Calculated properties

formula & symmetry & system & measured & method & remark & result \\
\hline
Ni$_{3}$Co$_{4}$Ru & Pmm2, No. 25 & - & - & r2SCAN & doubtful & bulk modulus B$_{0}$ 217 GPa \\
PtCo$_{3}$ & I4/mmm, No. 139 & - & - & PBEsol & - & a 3.608 Å; c lattice constant 14.40 Å; density ρ 13.18 g/cm^3; avg. NN distance r$_{NN}$ 2.547 Å \\
Ga$_{2}$STe$_{2}$ & Imm2, No. 44 & - & - & r2SCAN+D3(BJ) & - & m$_{e}$* 0.31 m_0 \\
NiRu$_{2}$Mo & P4/mmm, No. 123 & - & - & HSE06 & - & density of states N(E) averaged over approximately E$_{F}$ ± 0.2 eV 0.380 states/eV per atom; avg. Fermi velocity v$_{F}$ 7.399 10⁵ m/s \\
Co7Ni3 & C2/m & - & - & SevenNet-l3i5 (machine-learned potential) & - & bulk modulus B$_{0}$ 184 GPa \\
GeSb$_{2}$Se$_{2}$Te$_{2}$ & R$\bar{3}$m, No. 166 & - & - & mBEEF & - & enthalpy of formation 0.10 eV per atom \\
ZnO & P3m1, No. 156 & (0001) plane strained biaxially by +3.6% & unstrained ZnO (zincite, P63mc): density 5.6 g/cm³ & r2SCAN & - & a 3.354 Å; c lattice constant 15.16 Å; density ρ 5.492 g/cm^3; avg. NN distance r$_{NN}$ 1.999 Å; shortest center-to-vertex distance in the O coordination polyhedron 1.994 Å; largest O–ligand distance in the first coordination shell 2.007 Å \\
AlSbSe & P2$_{1}$/m, No. 11 & - & - & MS2 & - & direction-averaged hole mass m$_{h}$ (harmonic mean) 0.445 m_0 \\
Ga$_{2}$AuAgS$_{4}$ & P222$_{1}$, No. 17 & - & - & TASK & - & direction-averaged hole mass m$_{h}$ (harmonic mean) 0.581 m_0 \\
C$_{2}$H$_{4}$N$_{2}$NiSe$_{4}$ & P2$_{1}$/c, No. 14 & lattice fixed to that of C$_{2}$H$_{4}$N$_{2}$NiS$_{4}$ & - & r2SCAN+rVV10 & doubtful & m$_{e}$* 1.73 m_0 \\
Ni$_{6}$CoW & P4/mmm, No. 123 & - & - & AM05 & - & net magnetic moment μ 0.34 Bohr magnetons per atom \\
N & Immm, No. 71 & P = 1.5 GPa & - & LAK & - & median energy of optical excitations 11.99 eV \\
NiIrFeTa & Pmmm, No. 47 & - & - & HSE06 & - & calculated band-gap energy 0.00 eV \\
AlNi$_{5}$Se$_{2}$ & I4/mmm, No. 139 & - & - & r2SCAN+D3(BJ) & - & a 3.538 Å; c lattice constant 18.13 Å; density ρ 7.003 g/cm^3; avg. NN distance r$_{NN}$ 2.348 Å; shortest center-to-vertex distance in the Al coordination polyhedron 2.491 Å; largest Al–ligand distance in the first coordination shell 2.501 Å \\
CrFe2ZnN & P4/mmm & - & - & PBEsol & - & a 3.699 Å; c lattice constant 3.770 Å; density ρ 7.824 g/cm^3; avg. NN distance r$_{NN}$ 2.010 Å \\
InNi$_{4}$Lu$_{2}$Si$_{3}$ & P$\bar{4}$m2, No. 115 & - & - & LDA & - & density of states N(E) averaged over approximately E$_{F}$ ± 0.2 eV 0.536 states/eV per atom \\
NbMnRuGa & F-43m & -4.5% biaxial strain in the (001) plane, other dimensions held & - & LDA & - & density of states N(E) averaged over approximately E$_{F}$ ± 0.2 eV 1.023 states/eV per atom; avg. Fermi velocity v$_{F}$ 2.562 10⁵ m/s; spin polarization around the Fermi energy -18.04 %; maximum local spin moment 0.270 μ_B; magnetocrystalline anisotropy per atom (positive favours an easy axis over an easy plane) -0.002 meV/atom; uniaxial magnetocrystalline anisotropy constant K$_{u}$ (positive for easy axis) -0.022 MJ/m³ \\
vacancy-ordered double perovskite Rb$_{2}$SeBr$_{6}$ & Fm$\bar{3}$m, No. 225 & P = 2 GPa & - & HSE06 & - & cell volume per atom 30.5 Å³ per atom \\
PdCo$_{2}$Se$_{4}$ & P$\bar{1}$, No. 2 & P$\bar{1}$ site ordering & - & HSEsol & doubtful: it includes the strain energy of another functional's geometry & energy per atom referenced to the C2/m atomic arrangement 99.59 meV/atom \\
MnCoFe & Pnma, No. 62 & - & - & TM & - & density of states N(E) averaged over approximately E$_{F}$ ± 0.4 eV 1.234 states/eV per atom \\
PdCo$_{4}$Si$_{5}$ & P4/m, No. 83 & - & - & r2SCAN & - & density of states N(E) averaged over approximately E$_{F}$ ± 0.2 eV 0.428 states/eV per atom; spin polarization around the Fermi energy -19.26 %; maximum local spin moment 0.515 μ_B \\
AgTaO3 & Pm-3m & on the lattice of KTaO3 & - & r2SCAN & - & second-order elastic constant C$_{44}$ 68.42 GPa; Poisson's ratio (Voigt–Reuss–Hill average) 0.295; longitudinal wave speed c$_{L}$ in a polycrystal 6.158 km/s; transverse acoustic velocity v$_{T}$ in polycrystalline form 3.322 km/s; Debye temperature (elastic) 472.5 K \\
InAl3AsSb3 & R3m & - & - & r2SCAN & - & calculated band-gap energy 0.73 eV \\
GaHf$_{2}$C & R3m, No. 160 & P = 4 GPa & - & AM05 & - & avg. Fermi velocity v$_{F}$ 5.796 10⁵ m/s \\